Calculated properties

clean a-InGaZnO$_4$ slab, C atom (in C2H6N; bonded to 3 H and N; one of 2 alike) of reacted ZrCp(NMe2)3 (split into C9H17N2Zr (on O and Zn) and C2H6N (on Ga)), 0.86 nm⁻² coverage
functional: HSE06 ΔSCF on r2SCAN+rVV10 geometries
remark: not checked against measurements; one small patch, and a learned potential made the glass; other products may be lower
C 1s BE shift vs. C bonded to 3 H and N in ZrCp(NMe2)3(g): 0.30 eV

amorphous ternary oxide containing gallium and zinc in a mole ratio of 1 to 1, Ga atom (with a share of the trapped electrons; neighbours O at 1.88, 1.91 and 2.00 Å; nearest metal Zn at 2.38 Å; 1.34 Å from the defect) at an O vacancy holding one H (charge -1; as H on metal; the missing O was bonded to 2 Ga and 2 Zn; nearest metals Ga at 1.3 Å, Zn at 1.8 Å, Zn at 2.1 Å, Zn at 3.2 Å and Zn at 3.4 Å)
functional: LAK on r2SCAN geometries
remark: such values missed their lab check; a learned potential made the glass; metals trap two of the electrons, and in HSE06 such forms are almost never as stable as charge +1
quadrupole interaction constant C_Q of the ⁷¹Ga nucleus: -27.4 MHz
quadrupolar asymmetry parameter η$_Q$: 0.53

organosilicate glass (SiCOH) with one methyl group to three Si (modelled as Si30C10O55H30), one H2 molecule, at one cell's bottleneck, centred 2.01 Å from the nearest atom of the undisturbed glass, closest contact H to H 2.19 Å
functional: r2SCAN on r2SCAN+rVV10 geometries
remark: not checked against measurements; the glass is a bond-switching model
activation energy for permeation, from the gas phase to the top of the easiest path through the glass: 0.09 eV
activation energy for diffusion, from the most stable site to the top of the easiest path through the glass: 0.13 eV

regular O atom near the interface of amorphous Al2O3 on ZnO(11-20), 2.3 Å into the amorphous Al2O3 from interface 2, total charge +1, reaction: O-H → H on another O, sought towards the channel's middle
functional: r2SCAN + transition-state theory with a kT/h prefactor
remark: one path at one site in one model; an end point may not be fully relaxed; not checked against measurements
decadic logarithm of the forward rate constant in 1/s, corrected for zero-point energy, at 125 °C: 6.9
decadic logarithm of the forward rate constant in 1/s, corrected for zero-point energy, at 400 °C: 9.6
log10(k$_{rev}$/s⁻¹) with zero-point energy correction at 125 °C: 4.6
log10(k$_{rev}$/s⁻¹) with zero-point energy correction at 400 °C: 8.2

free pair of neutral niobium and gold atoms, lowest electronic state found, relative to the separated-atom limit
functional: scalar-relativistic Hartree-Fock
remark: not checked against measurements
interaction potential at an internuclear distance of 1.4 Å: 43.69 eV
interaction potential at an internuclear distance of 1.5 Å: 28.93 eV
interaction potential at an internuclear distance of 1.6 Å: 19.39 eV
interaction potential at an internuclear distance of 1.8 Å: 8.582 eV
interaction potential at an internuclear distance of 2 Å: 3.364 eV
interaction potential at an internuclear distance of 2.2 Å: 0.857 eV

aqueous transformation of the reactants HCl and Zn(OH)(OIn(OH)$_2$(H$_2$O))(H$_2$O)$_2$ into the products InCl(OH)$_2$(H$_2$O) and Zn(OH)$_2$(H$_2$O)$_2$, in pure water, 1 M undissociated molecules, continuum solvation only
functional: r2SCAN-D4/SMD//B3LYP-D4
remark: checked against only a few measurements
Gibbs free energy of reaction at 25 °C: -24.4 kJ/mol

a-In-Ga-Zn-O (In:Ga:Zn = 2:1:2) containing an H_i defect, mean over 4 sites with 2 In around the hydroxyl's O
functional: HSE06
remark: a learned potential made the glass; not checked against measurements
smallest single-jump barrier for the proton to move to another O, charge +1: 1.10 eV

acac adsorbed on Si-terminated MnP-type RhSi(011) (axes b < a < c), acac: acetylacetonate
functional: optB88-vdW//rev-vdW-DF2
remark: the same calculation in rev-vdW-DF2 missed its lab check
ΔE$_{form}$ with CH$_4$, H$_2$O and H$_2$ gases as the energy reference: 3.51 eV

AlEt3 adsorbed on amorphous Al2O3 with 7.2 F per nm², coverage 0.90 per nm², intact
functional: RPBE-D3//r2SCAN+rVV10
remark: not checked against measurements; partly dissociated, with a bond stretched by over 18%; one small patch, and a learned potential made the glass; counts from the monomer, though the vapour can be largely dimers; the surface is metastable, as it has a lower form; a bond of the surface opens
adsorption energy (negative if bound): -1.59 eV

WF$_3$(OH)⁻(g) → WF$_3$(g) + OH⁻(g)
functional: ωB97M-V//ωB97X-D3(BJ)
remark: not checked against measurements; a ground state's spin is unsure
dissociation energy at 0 K: 4.47 eV

the gas-phase dissociative ionization e⁻ + WCl5(NEtMe) → WCl5 + NEtMe⁺ (rearranged) + 2 e⁻
functional: r2SCAN-D4//ωB97X-D3(BJ)
remark: not checked against measurements
0 K thermochemical limit for the reaction: 7.58 eV

an antiparallel bilayer of ZrSe2 on GaSe in AbbA BaC stacking, sites lettered from the bottom, anions in capitals, strained to a common lattice
functional: rev-vdW-DF2
remark: not checked against measurements; sensitive to the choice of valence shells
vdW gap d$_{vdW}$ (atomic plane to atomic plane): 3.197 Å

AlMe2Cl adsorbed on bare tetragonal SrTiO3(001), SrO-ended, associative (non-dissociative) adsorption at 0.83 nm⁻²
functional: r2SCAN+rVV10
remark: not checked against measurements; the real surface's reconstruction is left out; counts from the monomer, though the vapour can be largely dimers
adsorption energy (negative if bound): -3.67 eV

molybdenum monocarbide (MoC) (space group P$\bar{6}$m2), Cu diffusion via vacancies, Mo-site substitutional–vacancy pair, vacancy also on the Mo site
functional: optB86b-vdW on r2SCAN geometries
remark: not checked against measurements; activation energies built on it missed their lab check
E$_m$ in the (001) plane: 2.84 eV
upper bound on the barrier to 3D long-range migration, E$_m$: 3.51 eV
highest saddle-point energy for solute jumps, relative to the most stable solute–vacancy pair: 1.60 eV

β-silicon nitride (space group P6$_3$/m), Sb replacing Si, defect charge of +1
functional: HSE06 (partly with r2SCAN force constants) + T-matrix
remark: not checked against measurements; the defect's scattering is probably a little low; a weak resonance can come from the cell's size; this method makes the pure crystal's conductivity far too high
frequency of resonant phonon scattering: 4.5 THz

aqueous cleavage of the Si-H bond of Si(AsH2)(SiH3)(OH)-H (a cluster model of silicon with arsenic) by HF2⁻, 3 additional explicit H₂O, etchant at 1 mol L⁻¹, associative reaction path
functional: ωB97M-V/C-PCM//B3LYP-D4
remark: this method missed its lab check
free energy of activation ΔG$_{act}$ (25 °C, max. rise from reactants or any prior minimum): 56.2 kJ/mol
log10 of the pseudo-first-order Eyring rate constant per bond in s⁻¹ at 25 °C and 1 mol/L etchant: 2.9

surface reaction Ti(NH$_2$)F(ads) + H(ads) → Ti(NH$_2$)(ads) + HF(ads) on N/Ti-terminated TiN(100)
functional: rev-vdW-DF2
remark: freeing the products takes more than this barrier; a much lower path may exist; a reactant or product has no intact minimum
titanium-fluorine distance in the activated complex (bond being broken): 3.80 Å
length of the forming F-H bond in the transition state: 0.99 Å
TS imaginary mode frequency with a frozen slab (absolute value): 31 cm-1
transition-state net Bader charge of the adsorbate: 0.21 e
ΔE$_{ZPE}$‡ for the forward reaction: 0.08 eV

amorphous TiO$_2$ with 4.1 OH per 100 Å² of surface, reaction O-H* + HfCl4 → O-HfCl3* + HCl at a full inhibitor layer of acetylacetone (enol) (bound by Hacac + OH* → C5H7O2* + H2O; 2.0 per nm²), A = 1.46 nm² per cell
functional: optB88-vdW//r2SCAN+rVV10
remark: not checked against measurements; one patch of a glass that a learned potential made
transition-state energy relative to the separated reactants: -1.21 eV
surface reaction barrier starting from the adsorbed state: 0.71 eV
ΔE‡ shift of the TS level by the inhibitor (inhibited − uninhibited, best site on each): 0.17 eV
ΔE$_{rxn}$ (separated reactants → adsorbed products): -1.54 eV
overall reaction energy, separated reactants to separated products: -1.05 eV

diamond cubic silicon (space group Fd$\bar{3}$m), vacancy paired with substitutional Sb, net spin moment: 0 μB for charge +1, 1 μB for charge 0
functional: HISS
remark: the spin is unsure; such values missed their lab check
energy released on relaxing charge state +1 from the equilibrium geometry of charge state 0 to its own: 0.15 eV
HR factor, q = +1, starting at the q = 0 geometry: 7.1
effective harmonic phonon energy of the q = +1 potential energy curve in the +1/0 configuration coordinate diagram: 22 meV
energy released on relaxing charge state 0 from the equilibrium geometry of charge state +1 to its own: 0.16 eV
HR factor, q = 0, starting at the q = +1 geometry: 7.2
effective harmonic phonon energy of the q = 0 potential energy curve in the +1/0 configuration coordinate diagram: 23 meV

gas-phase dissociative ionization e⁻ + As(SiMe3)Cl2 → AsCl2 + SiMe3⁺ + 2 e⁻
functional: CCSD(T)//ωB97X-D3(BJ)
remark: not checked against measurements
0 K thermochemical limit for the reaction: 9.01 eV

Cl substituting for one Si atom in the outermost atomic layer of Si-terminated CoSi$_2$(111)
functional: BEEF-vdW on rescaled rev-vdW-DF2 geometries
remark: the same calculation in rev-vdW-DF2 missed its lab check on pure metals; the thin clean slab is slightly more stable with its upper planes slid
substitution energy of Cl for Si (Cl referenced to gas-phase HCl minus ½ H$_2$, Si to solid Si): 0.26 eV
ΔE$_{seg}$ (this site minus the equivalent site at 6.1 Å depth): -3.07 eV

sphalerite-type Ga$_{0.75}$Sc$_{0.25}$N with Gd occupying 2.08% of the cation sublattice, zero external stress, random alloy modelled by one Ga$_{35}$Sc$_{12}$GdN$_{48}$ SQS
functional: r2SCAN+rVV10
effective coordination number (ECN) of Ga: 4.0
mean bond distance of Ga to its bonded neighbours: 1.961 Å
effective coordination number (ECN) of Sc: 4.0
mean bond distance of Sc to its bonded neighbours: 2.069 Å
effective coordination number (ECN) of Gd: 4.0
mean bond distance of Gd to its bonded neighbours: 2.218 Å

gaseous GeF3, name: trifluorogermyl radical
functional: binary-encounter-Bethe (BEB) theory on Hartree-Fock orbitals with an ωB97M-V threshold
remark: not checked against measurements
electron energy at the ionization cross section maximum: 112 eV

an isolated pair of neutral F and Ni atoms, lowest electronic state found, the interaction energy over the bare nuclei's repulsion
functional: scalar-relativistic r2SCAN
remark: not checked against measurements
Coulomb screening factor for atoms 1.5 Å apart: -0.00149

substrate-free Hf$_{0.5}$Zr$_{0.5}$O$_2$ film 6 cation layers thick, cut parallel to the (001) plane of the tetragonal P42/nmc crystal, indexed on a 3.6 × 3.6 × 5.2 Å cell, Hf and Zr in alternate planes, at +1.5% biaxial strain, bare, held to its symmetry
functional: LDA on r2SCAN+rVV10 geometries
remark: not checked against measurements; keeps its phase only while its symmetry is held
specific surface energy (mean of both faces, relative to the equally strained crystal): 1.7 J m-2
E$_{rel}$ (ref. bulk m-phase, P21/c, at zero strain): 606.5 meV per cation
size of the vacuum-level shift from one face to the other: 0.00 eV

AlN (10$\bar{1}$0) surface, bare before adsorption, with 2.2 × 10¹⁴ H atoms/cm² adsorbed, surface area of 0.93 nm² per cell
functional: r2SCAN+rVV10
initial-state mean Bader charge of the surface nitrogen atoms that go on to bond 1 added H: -2.42 e
mean Bader charge of surface N bonded to 1 added H, after modification: -2.04 e
starting mean length of the surviving N–Al back bonds at surface N to which 1 added H will be bonded: 1.804 Å
average length of the unbroken N–Al back bonds after surface modification, for surface N atoms with 1 added H attached: 1.897 Å

NiAl(110) (clean surface), surface Al atom (bonded to 6 Ni and 2 Al, and to F and C of the adsorbate; 0.5 Å above the adsorbate-free surface's top heavy atom) beside reacted CF (split into C (on Al and Ni) and F (on Al)), 1.08 nm⁻² coverage
functional: r2SCAN on r2SCAN+rVV10 geometries
remark: other products may be lower
ground-state Bader charge of Al: 2.08 e
final-state Bader charge of Al, including the core-hole charge: 1.31 e

amorphous SiO2 with 1.4 free OH per nm², etch step (*O)3Si(OH) + HF(g) → (*O)2SiF(OH) + *OH (HF breaking the Si-O back bond), at the Si that starts bonded to O at 1.62, O at 1.63, O at 1.65 and O at 1.66 Å, whose 1.66 Å bond breaks, 1.45 nm² cell
functional: HSE06-D3(BJ)//r2SCAN+rVV10
remark: one patch of a glass that a learned potential made; one site of one small amorphous model; the surface is metastable, as it has a lower form
calculated electronic band gap of the thin slab prior to the step, with surface states included: 6.90 eV
pre-reaction highest occupied energy level of the slab with respect to vacuum: -8.95 eV
LUMO level of the slab before the etch step (E$_{vac}$ = 0): -2.05 eV
calculated electronic gap of the thin slab model at the TS geometry, counting surface states: 6.92 eV
calculated E$_{gap}$ (thin slab, incl. surface states, products adsorbed): 7.11 eV

a free-standing (101) film of 5 cation layers cut from tetragonal (P42/nmc) HfO2, indexed on a 3.6 × 3.6 × 5.2 Å cell, with 1 × (O added as a peroxide) on each face per 45 Å² cell
functional: r2SCAN+rVV10
remark: not checked against measurements
distance between cation planes 1 and 2, counting inward from the surface (average of top and bottom faces): 2.879 Å
distance between cation planes 2 and 3, counting inward from the surface (average of top and bottom faces): 2.924 Å

La-substituted wurtzite Al$_{0.67}$Sc$_{0.33}$N (16.7% cation-site substitution), (0001) monodomain film, in-plane biaxial strain -2%, a single quasi-random Al$_{24}$Sc$_{16}$La$_8$N$_{48}$ configuration
functional: r2SCAN+rVV10
remark: this method missed its lab check
effective piezoelectric coefficient d$_{33}$,f of a clamped film along the film normal: 7.46 pm/V

cobalt aluminide (CoAl) (space group Pm$\bar{3}$m), one Cl atom captured by the Co monovacancy, Cl coordination: 8 Al + 5 Co, incl. E$_f$ of the Co vacancy, μ_Cl from Cl$_2$(g), μ_Co from elemental Co
functional: PBEsol on rescaled r2SCAN geometries
remark: not checked against measurements; run without spin, though r2SCAN would give the crystal moments
E$_{sol}$ (no ZPE): 4.06 eV
ZPE-corrected solution energy (ZPE from r2SCAN): 4.08 eV

Cu$_2$O(100) with a bridging OH density of 5.6 nm⁻², as a model of the native oxide on Cu, inhibitor layer of aniline (bound by aniline + OH* → C6H6N* + H2O), A = 1.43 nm² per cell
functional: optB88-vdW//r2SCAN+rVV10
remark: r2SCAN+rVV10 missed its lab check on layers' densities and losses
differential reaction energy per molecule between coverages of 0 and 0.7 nm⁻²: -0.31 eV
differential reaction energy per molecule between coverages of 0.7 and 1.4 nm⁻²: -0.44 eV
differential reaction energy per molecule between coverages of 1.4 and 2.1 nm⁻²: -0.48 eV
differential reaction energy per molecule between coverages of 2.1 and 2.8 nm⁻²: -0.62 eV
differential reaction energy per molecule between coverages of 2.8 and 3.5 nm⁻²: -0.46 eV
differential reaction energy per molecule between coverages of 3.5 and 4.2 nm⁻²: -0.62 eV